Simulation summary

## gaseous Ta(NEt)F3, name: (ethylimido)trifluorotantalum
G0W0@ωB97X-D3(BJ)//ωB97X-D3(BJ) results
remark: not checked against measurements
binding energy of occupied level 13 (counted from the highest, with levels of like energy grouped): 23.1 eV
binding energy of occupied level 14 (counted from the highest, with levels of like energy grouped): 26.6 eV
binding energy of occupied level 15 (counted from the highest, with levels of like energy grouped): 36.1 eV

## gaseous Ge(allyl)2, name: bis(allyl)germanium
G0W0@ωB97X-D3(BJ)//ωB97X-D3(BJ) results
binding energy of occupied level 13 (counted from the highest, with levels of like energy grouped): 18.3 eV
binding energy of occupied level 14 (counted from the highest, with levels of like energy grouped): 18.8 eV

## gaseous HfF4(NHMe2), name: (dimethylamine)tetrafluorohafnium
G0W0@ωB97X-D3(BJ)//ωB97X-D3(BJ) results
remark: not checked against measurements
binding energy of occupied level 13 (counted from the highest, with levels of like energy grouped): 22.4 eV
binding energy of occupied level 14 (counted from the highest, with levels of like energy grouped): 24.2 eV
binding energy of occupied level 15 (counted from the highest, with levels of like energy grouped): 29.9 eV
binding energy of occupied level 16 (counted from the highest, with levels of like energy grouped): 35.2 eV
binding energy of occupied level 17 (counted from the highest, with levels of like energy grouped): 35.9 eV

## gaseous Nb(NtBu)F2, name: (tert-butylimido)difluoroniobium
G0W0@ωB97X-D3(BJ)//ωB97X-D3(BJ) results
remark: not checked against measurements
binding energy of occupied level 13 (counted from the highest, with levels of like energy grouped): 15.6 eV
binding energy of occupied level 14 (counted from the highest, with levels of like energy grouped): 15.7 eV
binding energy of occupied level 15 (counted from the highest, with levels of like energy grouped): 15.7 eV
binding energy of occupied level 16 (counted from the highest, with levels of like energy grouped): 17.9 eV
binding energy of occupied level 17 (counted from the highest, with levels of like energy grouped): 22.5 eV
binding energy of occupied level 18 (counted from the highest, with levels of like energy grouped): 23.0 eV

## gaseous RuCl3(OH), name: trichloro(hydroxo)ruthenium
G0W0@ωB97X-D3(BJ)//ωB97X-D3(BJ) results
remark: not checked against measurements
binding energy of occupied level 13 (counted from the highest, with levels of like energy grouped): 18.1 eV
binding energy of occupied level 14 (counted from the highest, with levels of like energy grouped): 24.7 eV
binding energy of occupied level 15 (counted from the highest, with levels of like energy grouped): 25.4 eV
binding energy of occupied level 16 (counted from the highest, with levels of like energy grouped): 31.7 eV

## gaseous BCl2(PH3), name: dichloro(phosphine)boron
G0W0@ωB97X-D3(BJ)//ωB97X-D3(BJ) results
remark: not checked against measurements
binding energy of occupied level 13 (counted from the highest, with levels of like energy grouped): 22.8 eV
binding energy of occupied level 14 (counted from the highest, with levels of like energy grouped): 24.7 eV
binding energy of occupied level 15 (counted from the highest, with levels of like energy grouped): 25.6 eV

## gaseous GeCl4(NMe3), name: tetrachloro(trimethylamine)germanium
G0W0@ωB97X-D3(BJ)//ωB97X-D3(BJ) results
binding energy of occupied level 13 (counted from the highest, with levels of like energy grouped): 18.1 eV

## gaseous IrBr(CO)3, name: bromotricarbonyliridium
G0W0@ωB97X-D3(BJ)//ωB97X-D3(BJ) results
remark: not checked against measurements
binding energy of occupied level 13 (counted from the highest, with levels of like energy grouped): 19.7 eV
binding energy of occupied level 14 (counted from the highest, with levels of like energy grouped): 20.0 eV
binding energy of occupied level 15 (counted from the highest, with levels of like energy grouped): 20.6 eV
binding energy of occupied level 16 (counted from the highest, with levels of like energy grouped): 23.1 eV
binding energy of occupied level 17 (counted from the highest, with levels of like energy grouped): 35.3 eV
binding energy of occupied level 18 (counted from the highest, with levels of like energy grouped): 36.2 eV

## gaseous Ta(allyl)Cl4, name: (allyl)tetrachlorotantalum
G0W0@ωB97X-D3(BJ)//ωB97X-D3(BJ) results
remark: not checked against measurements
binding energy of occupied level 13 (counted from the highest, with levels of like energy grouped): 14.6 eV
binding energy of occupied level 14 (counted from the highest, with levels of like energy grouped): 15.8 eV
binding energy of occupied level 15 (counted from the highest, with levels of like energy grouped): 17.2 eV
binding energy of occupied level 16 (counted from the highest, with levels of like energy grouped): 19.4 eV
binding energy of occupied level 17 (counted from the highest, with levels of like energy grouped): 22.6 eV
binding energy of occupied level 18 (counted from the highest, with levels of like energy grouped): 24.5 eV

## gaseous GeCl4(NHMe2), name: tetrachloro(dimethylamine)germanium
G0W0@ωB97X-D3(BJ)//ωB97X-D3(BJ) results
binding energy of occupied level 13 (counted from the highest, with levels of like energy grouped): 18.3 eV

## gaseous NbF5(PH3), name: pentafluoro(phosphine)niobium
G0W0@ωB97X-D3(BJ)//ωB97X-D3(BJ) results
remark: not checked against measurements
binding energy of occupied level 13 (counted from the highest, with levels of like energy grouped): 36.4 eV

## gaseous PCl2(OSiMe3), name: dichloro(trimethylsiloxy)phosphine
G0W0@ωB97X-D3(BJ)//ωB97X-D3(BJ) results
binding energy of occupied level 13 (counted from the highest, with levels of like energy grouped): 17.0 eV

## gaseous MoMeF, name: fluoro(methyl)molybdenum
G0W0@ωB97X-D3(BJ)//ωB97X-D3(BJ) results
remark: not checked against measurements
binding energy of occupied level 13 (counted from the highest, with levels of like energy grouped): 14.7 eV
binding energy of occupied level 14 (counted from the highest, with levels of like energy grouped): 21.8 eV
binding energy of occupied level 15 (counted from the highest, with levels of like energy grouped): 34.4 eV

## gaseous Ge(tBu)Cl3, name: (tert-butyl)trichlorogermane
G0W0@ωB97X-D3(BJ)//ωB97X-D3(BJ) results
remark: not checked against measurements
binding energy of occupied level 13 (counted from the highest, with levels of like energy grouped): 22.9 eV
binding energy of occupied level 14 (counted from the highest, with levels of like energy grouped): 24.9 eV
binding energy of occupied level 15 (counted from the highest, with levels of like energy grouped): 25.7 eV
binding energy of occupied level 16 (counted from the highest, with levels of like energy grouped): 26.3 eV

## gaseous Fe(CO)4(PF3), name: tetracarbonyl(trifluorophosphine)iron
G0W0@ωB97X-D3(BJ)//ωB97X-D3(BJ) results
remark: not checked against measurements
binding energy of occupied level 13 (counted from the highest, with levels of like energy grouped): 17.3 eV
binding energy of occupied level 14 (counted from the highest, with levels of like energy grouped): 17.3 eV
binding energy of occupied level 15 (counted from the highest, with levels of like energy grouped): 17.5 eV
binding energy of occupied level 16 (counted from the highest, with levels of like energy grouped): 18.7 eV
binding energy of occupied level 17 (counted from the highest, with levels of like energy grouped): 19.1 eV
binding energy of occupied level 18 (counted from the highest, with levels of like energy grouped): 19.5 eV

## gaseous Hf(OMe)4(OH2), name: aquatetramethoxohafnium
G0W0@ωB97X-D3(BJ)//ωB97X-D3(BJ) results
remark: not checked against measurements
binding energy of occupied level 13 (counted from the highest, with levels of like energy grouped): 21.6 eV
binding energy of occupied level 14 (counted from the highest, with levels of like energy grouped): 29.7 eV
binding energy of occupied level 15 (counted from the highest, with levels of like energy grouped): 33.0 eV

## gaseous BH(tBu)2, name: bis(tert-butyl)borane
G0W0@ωB97X-D3(BJ)//ωB97X-D3(BJ) results
remark: not checked against measurements
binding energy of occupied level 13 (counted from the highest, with levels of like energy grouped): 22.2 eV
binding energy of occupied level 14 (counted from the highest, with levels of like energy grouped): 25.2 eV

## gaseous RuI2(CO), name: carbonyldiiodoruthenium
G0W0@ωB97X-D3(BJ)//ωB97X-D3(BJ) results
remark: not checked against measurements
binding energy of occupied level 13 (counted from the highest, with levels of like energy grouped): 12.7 eV
binding energy of occupied level 14 (counted from the highest, with levels of like energy grouped): 16.7 eV
binding energy of occupied level 15 (counted from the highest, with levels of like energy grouped): 16.7 eV
binding energy of occupied level 16 (counted from the highest, with levels of like energy grouped): 19.7 eV
binding energy of occupied level 17 (counted from the highest, with levels of like energy grouped): 20.8 eV
binding energy of occupied level 18 (counted from the highest, with levels of like energy grouped): 21.1 eV

## gaseous SiF3(dmae), name: (2-dimethylaminoethoxy)trifluorosilane
G0W0@ωB97X-D3(BJ)//ωB97X-D3(BJ) results
binding energy of occupied level 13 (counted from the highest, with levels of like energy grouped): 15.9 eV
binding energy of occupied level 14 (counted from the highest, with levels of like energy grouped): 16.6 eV
binding energy of occupied level 15 (counted from the highest, with levels of like energy grouped): 17.1 eV
binding energy of occupied level 16 (counted from the highest, with levels of like energy grouped): 17.3 eV
binding energy of occupied level 17 (counted from the highest, with levels of like energy grouped): 17.7 eV
binding energy of occupied level 18 (counted from the highest, with levels of like energy grouped): 18.1 eV

## gaseous V(NCO)4, name: tetrakis(isocyanato)vanadium
G0W0@ωB97X-D3(BJ)//ωB97X-D3(BJ) results
remark: not checked against measurements
binding energy of occupied level 13 (counted from the highest, with levels of like energy grouped): 29.0 eV
binding energy of occupied level 14 (counted from the highest, with levels of like energy grouped): 34.4 eV

## gaseous MoOClI, name: chloroiodooxomolybdenum
G0W0@ωB97X-D3(BJ)//ωB97X-D3(BJ) results
remark: not checked against measurements
binding energy of occupied level 13 (counted from the highest, with levels of like energy grouped): 14.5 eV
binding energy of occupied level 14 (counted from the highest, with levels of like energy grouped): 14.8 eV
binding energy of occupied level 15 (counted from the highest, with levels of like energy grouped): 14.8 eV
binding energy of occupied level 16 (counted from the highest, with levels of like energy grouped): 21.1 eV
binding energy of occupied level 17 (counted from the highest, with levels of like energy grouped): 24.8 eV
binding energy of occupied level 18 (counted from the highest, with levels of like energy grouped): 29.0 eV

## gaseous PCl2(OtBu), name: (tert-butoxy)dichlorophosphine
G0W0@ωB97X-D3(BJ)//ωB97X-D3(BJ) results
binding energy of occupied level 13 (counted from the highest, with levels of like energy grouped): 14.8 eV
binding energy of occupied level 14 (counted from the highest, with levels of like energy grouped): 15.0 eV
binding energy of occupied level 15 (counted from the highest, with levels of like energy grouped): 16.1 eV
binding energy of occupied level 16 (counted from the highest, with levels of like energy grouped): 16.7 eV
binding energy of occupied level 17 (counted from the highest, with levels of like energy grouped): 18.0 eV

## gaseous Mo(CO)5(OH2), name: aquapentacarbonylmolybdenum
G0W0@ωB97X-D3(BJ)//ωB97X-D3(BJ) results
remark: not checked against measurements
binding energy of occupied level 13 (counted from the highest, with levels of like energy grouped): 20.5 eV
binding energy of occupied level 14 (counted from the highest, with levels of like energy grouped): 33.4 eV
binding energy of occupied level 15 (counted from the highest, with levels of like energy grouped): 34.3 eV

## gaseous Cu(CO)2, name: dicarbonylcopper
G0W0@ωB97X-D3(BJ)//ωB97X-D3(BJ) results
remark: not checked against measurements
binding energy of occupied level 13 (counted from the highest, with levels of like energy grouped): 19.3 eV
binding energy of occupied level 14 (counted from the highest, with levels of like energy grouped): 34.6 eV

## gaseous RuCpMe(CO)2, name: dicarbonyl(cyclopentadienyl)(methyl)ruthenium
G0W0@ωB97X-D3(BJ)//ωB97X-D3(BJ) results
remark: not checked against measurements
binding energy of occupied level 13 (counted from the highest, with levels of like energy grouped): 15.5 eV
binding energy of occupied level 14 (counted from the highest, with levels of like energy grouped): 18.1 eV
binding energy of occupied level 15 (counted from the highest, with levels of like energy grouped): 18.4 eV
binding energy of occupied level 16 (counted from the highest, with levels of like energy grouped): 18.5 eV
binding energy of occupied level 17 (counted from the highest, with levels of like energy grouped): 18.6 eV
binding energy of occupied level 18 (counted from the highest, with levels of like energy grouped): 18.6 eV

## gaseous PtF4, name: platinum tetrafluoride
G0W0@ωB97X-D3(BJ)//ωB97X-D3(BJ) results
remark: not checked against measurements
binding energy of occupied level 13 (counted from the highest, with levels of like energy grouped): 17.0 eV
binding energy of occupied level 14 (counted from the highest, with levels of like energy grouped): 17.1 eV
binding energy of occupied level 15 (counted from the highest, with levels of like energy grouped): 17.4 eV
binding energy of occupied level 16 (counted from the highest, with levels of like energy grouped): 18.2 eV
binding energy of occupied level 17 (counted from the highest, with levels of like energy grouped): 18.5 eV
binding energy of occupied level 18 (counted from the highest, with levels of like energy grouped): 18.8 eV

## gaseous butyrolactone, name: γ-butyrolactone
G0W0@ωB97X-D3(BJ)//ωB97X-D3(BJ) results
remark: not checked against measurements
binding energy of occupied level 13 (counted from the highest, with levels of like energy grouped): 21.0 eV
binding energy of occupied level 14 (counted from the highest, with levels of like energy grouped): 23.9 eV
binding energy of occupied level 15 (counted from the highest, with levels of like energy grouped): 25.9 eV
binding energy of occupied level 16 (counted from the highest, with levels of like energy grouped): 31.7 eV
binding energy of occupied level 17 (counted from the highest, with levels of like energy grouped): 33.9 eV